{"compound": "(-111) facet of monoclinic HfO2 hydroxylated to 2.3 terminal and 2.3 bridging OH sites per nm²", "system": "band of the antisymmetric Mo-Cl stretch of Cl bonded to Hf and Mo (one mode per cell) at the reacting site after the step O-H* + MoOCl4 → O-MoOCl3* + HCl, 1.3 nm² cell", "method": "GGA-PBEsol", "remark": "other bonds also changed, which the equation doesn't show; the product may have lower forms", "d_avg of the bonds involved in the stretching mode [Å]": 2.349}
{"compound": "α-cristobalite SiO2(101) with 4.9 single silanols per nm²", "system": "band of the O-H stretch of hydrogen-bonded OH bonded to Hf and Si (one mode per cell) at the reacting site before the step O-HfI3* + H → O-HfI2* + HI (earlier: HfI4 binds at O-H and loses I as HI), 1.6 nm² cell", "method": "rev-vdW-DF2", "d_avg of the bonds involved in the stretching mode [Å]": 0.992}